Calculated properties

Within PET-OMat-S (machine-learned potential), Co₂IrSi₂ (P3m1) is found to have a formation energy of -0.11 eV/atom. Fe₂MgO₆Ta (R3) was studied in r²SCAN (remark: not the ground state), where its formation energy equals -2.39 eV/atom. Within RPA@PBEsol, full-Heusler Ir₂MnSi (remark: doubtful: it includes the strain energy of another functional's geometry) is found to have a formation energy of -0.45 eV/atom. Within r2SCAN+rVV10, Al₂As₃B₅N₄ (R3m) is found to have a formation energy of -0.31 eV/atom. Within GGA-PBEsol, Mg₂N₃Sb (C2/c) is found to have a formation energy of -0.44 eV/atom. BiCaNPb₂ (P4/mmm) was studied in GGA-PBEsol, where its formation energy equals -0.15 eV/atom. C₅NbSi₃Ta (P3m1) was studied in LDA (remark: doubtful: it includes the strain energy of another functional's geometry), where its formation energy equals -0.02 eV/atom. GaN₄Sc₂Y (P1) (ordering with P1 symmetry, 54% of pairs unlike) was studied in r²SCAN, where its formation energy equals -1.56 eV/atom. Within BLYP, F₂MoOTl (Imma) (ordered, space group Imma) (remark: doubtful: it includes the strain energy of another functional's geometry) is found to have a formation energy of -1.83 eV/atom. Co₂Ga₃Mg₂ (C2/m) was studied in r²SCAN, where its formation energy equals -0.16 eV/atom. MgGeS3 (C2/c) was studied in MACE-MPA-0 (machine-learned potential), where its formation energy equals -0.71 eV/atom. Within SCAN+rVV10, RhCoAl2 (Fm-3m) is found to have a formation energy of -0.98 eV/atom. Within r2SCAN+SOC, N₃Sc₂Ti (Cmmm) is found to have a formation energy of -2.09 eV/atom. Within AM05, AgAu₅Cu (Imm2) (remark: doubtful: it includes the strain energy of another functional's geometry) is found to have a formation energy of -0.01 eV/atom. Within OFR2, Sc2Co2Al (Immm) is found to have a formation energy of -0.46 eV/atom. VW (Pm3̄m) was studied in RPA@r2SCAN, where its formation energy equals -0.03 eV/atom. Within MACE-MPA-0 (machine-learned potential), Cl₆InMgV (P312) (remark: doubtful: it relaxed to a cell whose proportions differ from the given one's by over 8%) is found to have a formation energy of -1.49 eV/atom. PdAgCuO4 (Imma) was studied in BLYP (remark: doubtful: it includes the strain energy of another functional's geometry), where its formation energy equals -0.41 eV/atom. Within GGA-PBEsol, Ag₃Cu₃La₂Sr (P6̄2m) is found to have a formation energy of -0.16 eV/atom. Within WC, AgAlS2 (R-3m) (remark: doubtful: it includes the strain energy of another functional's geometry) is found to have a formation energy of -0.79 eV/atom. Within mBEEF, Ti2W2C3 (R3m) (remark: doubtful: it includes the strain energy of another functional's geometry) is found to have a formation energy of -0.36 eV/atom. Within r2SCAN+rVV10, HgS₂Zn (P2₁/m) is found to have a formation energy of -0.51 eV/atom. Ti2FeIr2PdTl2 (P-4m2) was studied in HSE, where its formation energy equals -0.14 eV/atom. Within HSE06+D3(BJ), InLuS₃ (Cmc2₁) (remark: doubtful: it includes the strain energy of another functional's geometry) is found to have a formation energy of -1.56 eV/atom.